- Ag₂AuBi (Cmcm, orthorhombic): r2SCAN η of the EFG at Bi 0.20
- La₄NiPt (P2₁/m, monoclinic): r2SCAN shortest La–Ni bond length 2.80 Å, shortest La–Pt bond length 2.93 Å
- ordered Hf₀.₅Ti₀.₅O₂ (P1̄, triclinic), Tiᵢ, in the growth limit that most favours this defect: r2SCAN with HSE06 band edges (remark: further charges may be stable) ΔEf(q = +1) with the Fermi energy at the VBM -1.25 eV
- GaNpSn₂Br₈ (P2/m, monoclinic): r2SCAN+rVV10 shifted to the HSE06 gap photon energy at which the direct absorption coefficient reaches 1 μm⁻¹ 3.07 eV, computed energy difference ΔE (absorption onset minus band gap) 0.42 eV, photon energy at which the direct absorption coefficient reaches 10 μm⁻¹ 3.76 eV, optical absorption coefficient for vertical transitions at a wavelength of 589 nm 0.00 per μm, maximum theoretical PV efficiency for a 0.5-micrometer-thick absorber (direct absorption only) 3.3 %
- Pd₄Cu₃Au (Pmma, orthorhombic): r2SCAN principal component of the electric field gradient at the gold site -2.05 ×10²¹ V/m², η of the EFG at Au 0.75, magnitude of the Au quadrupole coupling constant 27.0 MHz, highest nuclear quadrupole resonance frequency of gold 14.7 MHz
- Bi₂Te₃/GeI₂ heterobilayer: r2SCAN+rVV10 with HSE06 band edges conduction band lineup (Bi₂Te₃ measured from GeI₂) -1.521 eV
- Ba₄RhPd (C2/c, monoclinic): r2SCAN+rVV10 net magnetization 0.00 Bohr magnetons per atom
- Mn₆Ni₁₆P₇ (Fm3̄m, cubic): r2SCAN with spin–orbit coupling magnetocrystalline anisotropy constant -0.26 MJ/m³, anisotropy energy E_ani -0.086 meV per magnetic atom
- La₂ZnO₄ (Pnma, orthorhombic), mobile electrons: r2SCAN with spin–orbit coupling S (300 K, doping 1e+21 cm⁻³) -16 μV K⁻¹
- Sr₈AgGa₂ (Cm, monoclinic): r2SCAN principal component of the electric field gradient at the silver site 5.84 ×10²¹ V/m², η of the EFG at Ag 0.33, principal component of the electric field gradient at the gallium site 7.24 ×10²¹ V/m², η of the EFG at Ga 0.34, magnitude of the Ga quadrupole coupling constant 29.9 MHz, highest nuclear quadrupole resonance frequency of gallium 15.2 MHz
- Cu₂CdGeTeSe₃ (Cm, monoclinic), F_Se, 2a (0.89, 0, 0.75): HSE06 trap level Et − Ev (+1/-1) 0.59 eV, trap depth Ec − Et (+1/-1) 0.21 eV
- beta-vanadium(V) oxide, F_O, atomic position 2e: 0.68, 0.25, 0.0: DD-RSH-CAM (remark: further charges may be stable) trap level Et − Ev (+1/0) 2.00 eV, donor ionization energy (+1/0) 1.80 eV